Simulation summary

Q: What does r2SCAN-D4//ωB97X-D3(BJ) give for dissociative electron capture by gaseous WI6 to give WI5⁻ and atomic iodine (remark: not checked against measurements; the neutral has a lower form)?
A: The 0 K thermochemical limit for the reaction is -2.56 eV.

Q: What does r2SCAN-D4//ωB97X-D3(BJ) give for the ionizing collision of an electron with a free AlBr3 molecule producing AlBr2 + Br⁺ + 2e (remark: not checked against measurements)?
A: The 0 K thermochemical limit for the reaction is 15.94 eV.

Q: What does r2SCAN-D4//ωB97X-D3(BJ) give for the gas-phase ion-pair formation e⁻ + SnMe2(NH2)2 → SnMe2(NH2)⁺ + NH2⁻ + e⁻ (remark: not checked against measurements)?
A: The 0 K thermochemical limit for the reaction is 8.70 eV.

Task: estimate the ωB97M-V//ωB97X-D3(BJ) result for the gas-phase dissociative ionization e⁻ + MoMeCl → MoMe⁺ + Cl + 2 e⁻ (remark: not checked against measurements).
Answer: 0 K thermochemical limit for the reaction 11.26 eV

Task: estimate the CCSD(T)//ωB97X-D3(BJ) result for the gas-phase dissociative electron attachment e⁻ + Si(O)MeCl → SiMeCl + O⁻ (remark: not checked against measurements).
Answer: 0 K thermochemical limit for the reaction 4.72 eV

Task: estimate the PBE0-D3(BJ)//ωB97X-D3(BJ) result for the gas-phase dissociative electron attachment e⁻ + Zr(NHMe)4 → Zr(NHMe)3⁻ + NHMe (remark: not checked against measurements).
Answer: 0 K thermochemical limit for the reaction 3.70 eV

Task: estimate the B2GP-PLYP-D3(BJ)//ωB97X-D3(BJ) result for the gas-phase dissociative electron attachment e⁻ + Ge(vinyl)2 → Ge(vinyl) + C2H3⁻ (remark: not checked against measurements).
Answer: 0 K thermochemical limit for the reaction 2.67 eV

Task: estimate the B2GP-PLYP-D3(BJ)//ωB97X-D3(BJ) result for the ionizing collision of an electron with a free VH3 molecule producing VH2 + H⁺ + 2e (remark: not checked against measurements).
Answer: 0 K thermochemical limit for the reaction 15.70 eV

Q: What does ωB97M-V//ωB97X-D3(BJ) give for the gas-phase dissociative ionization e⁻ + ZnEt2(OH2) → ZnEt(OH2) + C2H5⁺ + 2 e⁻ (remark: not checked against measurements)?
A: The 0 K thermochemical limit for the reaction is 10.92 eV.

Q: What does PBE0-D3(BJ)//ωB97X-D3(BJ) give for the gas-phase dissociative electron attachment e⁻ + NCl2Br → NClBr⁻ (as loosely held pieces) + Cl (remark: not checked against measurements)?
A: The 0 K thermochemical limit for the reaction is -0.78 eV.

Q: What does B2GP-PLYP-D3(BJ)//ωB97X-D3(BJ) give for the gas-phase dissociative electron attachment e⁻ + SiH3(Me-amd) → SiH2(Me-amd) + H⁻ (Me-amd: N,N'-dimethylacetamidinato) (remark: not checked against measurements)?
A: The 0 K thermochemical limit for the reaction is 3.29 eV.

Q: What does r2SCAN-D4//ωB97X-D3(BJ) give for the gas-phase dissociative electron attachment e⁻ + SbBr2(NH2) → SbBr(NH2)⁻ + Br (remark: not checked against measurements)?
A: The 0 K thermochemical limit for the reaction is 1.50 eV.

Q: What does B2GP-PLYP-D3(BJ)//ωB97X-D3(BJ) give for the gas-phase dissociative electron attachment e⁻ + GeMe3(NEtMe) → GeMe2(NEtMe) + CH3⁻ (remark: not checked against measurements)?
A: The 0 K thermochemical limit for the reaction is 3.27 eV.

Task: estimate the ωB97M-V//ωB97X-D3(BJ) result for the gas-phase dissociative electron attachment e⁻ + CuH(hfac) → Cu(hfac) + H⁻ (hfac: hexafluoroacetylacetonato) (remark: not checked against measurements).
Answer: 0 K thermochemical limit for the reaction 0.96 eV

Q: What does r2SCAN-D4//ωB97X-D3(BJ) give for the electron-induced cleavage of a free Rh(SiH3)(CO)4 molecule into neutral Rh(SiH3)(CO)3, the CO⁺ fragment ion and 2 outgoing electrons (remark: not checked against measurements)?
A: The 0 K thermochemical limit for the reaction is 14.86 eV.

Task: estimate the PBE0-D3(BJ)//ωB97X-D3(BJ) result for the gas-phase dissociative electron attachment e⁻ + CF3CO → CF2CO + F⁻ (parent molecule: trifluoroacetyl radical) (remark: not checked against measurements).
Answer: 0 K thermochemical limit for the reaction 0.57 eV

Task: estimate the B2GP-PLYP-D3(BJ)//ωB97X-D3(BJ) result for the gas-phase dissociative electron attachment e⁻ + SiH2Me2 → SiH2Me + CH3⁻ (remark: not checked against measurements).
Answer: 0 K thermochemical limit for the reaction 3.80 eV

Q: What does B2GP-PLYP-D3(BJ)//ωB97X-D3(BJ) give for the formation of the SnFCl⁺/F⁻ ion pair in electron collisions with free SnF2Cl molecules (remark: not checked against measurements)?
A: The 0 K thermochemical limit for the reaction is 9.76 eV.

Q: What does CCSD(T)//ωB97X-D3(BJ) give for dissociative electron capture by gaseous GaFBr to give GaBr⁻ and atomic fluorine (remark: not checked against measurements)?
A: The 0 K thermochemical limit for the reaction is 2.82 eV.

Q: What does B2GP-PLYP-D3(BJ)//ωB97X-D3(BJ) give for the formation of the GaBrI⁺/Br⁻ ion pair in electron collisions with free GaBr2I molecules (remark: not checked against measurements)?
A: The 0 K thermochemical limit for the reaction is 7.74 eV.

Q: What does ωB97M-V//ωB97X-D3(BJ) give for the gas-phase dissociative ionization e⁻ + BeMe2 → BeMe + CH3⁺ + 2 e⁻ (remark: not checked against measurements)?
A: The 0 K thermochemical limit for the reaction is 13.88 eV.

Q: What does CCSD(T)//ωB97X-D3(BJ) give for the gas-phase EI fragmentation ZrOI2 + e⁻ → [ZrOI]⁺ + I + 2e⁻ (remark: not checked against measurements; includes a large, rough spin-orbit shift)?
A: The 0 K thermochemical limit for the reaction is 10.66 eV.

Q: What does PBE0-D3(BJ)//ωB97X-D3(BJ) give for the InH3⁻ + H2O channel of dissociative attachment to InH3(OH2) in the gas phase (remark: not checked against measurements)?
A: The 0 K thermochemical limit for the reaction is -0.17 eV.

Q: What does r2SCAN-D4//ωB97X-D3(BJ) give for neutral loss of O2CH on electron ionization of gaseous Pd(O2CH)2 (products: Pd(O2CH)⁺ + O2CH + 2 e⁻) (remark: not checked against measurements)?
A: The 0 K thermochemical limit for the reaction is 12.36 eV.

Q: What does CCSD(T)//ωB97X-D3(BJ) give for the gas-phase dissociative ionization e⁻ + MoHCl → MoCl + H⁺ + 2 e⁻ (remark: not checked against measurements)?
A: The 0 K thermochemical limit for the reaction is 16.05 eV.

Q: What does ωB97M-V//ωB97X-D3(BJ) give for the gas-phase dissociative electron attachment e⁻ + RuCpH(CO)2 → RuCp(CO)2 + H⁻ (remark: not checked against measurements)?
A: The 0 K thermochemical limit for the reaction is 2.41 eV.

Q: What does r2SCAN-D4//ωB97X-D3(BJ) give for the gas-phase dissociative ionization e⁻ + GeMe2(iPr) → GeMe(iPr)⁺ + CH3 + 2 e⁻ (remark: not checked against measurements)?
A: The 0 K thermochemical limit for the reaction is 9.47 eV.

Task: estimate the B2GP-PLYP-D3(BJ)//ωB97X-D3(BJ) result for dissociative electron attachment to gas-phase RuI(CO) yielding I⁻ and Ru(CO) (remark: not checked against measurements; a ground state's spin is unsure).
Answer: 0 K thermochemical limit for the reaction -0.52 eV

Q: What does PBE0-D3(BJ)//ωB97X-D3(BJ) give for the gas-phase ion-pair formation e⁻ + Hf(SiMe3)(OMe)3 → Hf(SiMe3)(OMe)2⁺ + OCH3⁻ + e⁻ (remark: not checked against measurements)?
A: The 0 K thermochemical limit for the reaction is 9.51 eV.

Q: What does r2SCAN-D4//ωB97X-D3(BJ) give for dissociative electron attachment to gas-phase SeO2F2 yielding F⁻ and SeO2F (remark: not checked against measurements)?
A: The 0 K thermochemical limit for the reaction is -0.04 eV.

Q: What does r2SCAN-D4//ωB97X-D3(BJ) give for the gas-phase dissociative electron attachment e⁻ + SO(OH)2 → SO2(OH) + H⁻ (parent molecule: sulfurous acid) (remark: not checked against measurements)?
A: The 0 K thermochemical limit for the reaction is 2.72 eV.

Task: estimate the PBE0-D3(BJ)//ωB97X-D3(BJ) result for neutral loss of CO on electron ionization of gaseous W(CO)2(N2) (products: W(CO)(N2)⁺ + CO + 2 e⁻) (remark: not checked against measurements).
Answer: 0 K thermochemical limit for the reaction 9.66 eV